Simulation summary

We ran DFT (r2SCAN) on F on O's site next to interstitial H in ZrSiO4 (I41/amd) (charge 0, C1 symmetry, local vibrational mode: the highest of 4, mainly a stretch of Si-H) and found that its 1D anharmonic fundamental frequency along this mode is 2285 cm⁻¹, its anharmonic wavenumber of the first overtone is 4511 cm⁻¹, its ν_anh(0→1) with D replacing H is 1655 cm⁻¹, its anharmonic H/D frequency ratio is 1.381 and its relative anharmonic correction to the harmonic frequency is -2.6 %.
We ran DFT (r2SCAN) on Na substituting for Sn complexed with H in an interstitial position (Na(Sn)–H(i)) in alpha-SnO (P4/nmm) (charge 0, C1 symmetry, local vibrational mode: the highest of 3, mainly a stretch of O-H) (remark: the neighbours' giving way would lower it by roughly 1%) and found that its 1D anharmonic fundamental frequency along this mode is 3116 cm⁻¹, its anharmonic wavenumber of the first overtone is 5944 cm⁻¹, its ν_anh(0→1) with D replacing H is 2322 cm⁻¹, its anharmonic H/D frequency ratio is 1.342 and its relative anharmonic correction to the harmonic frequency is -7.7 %.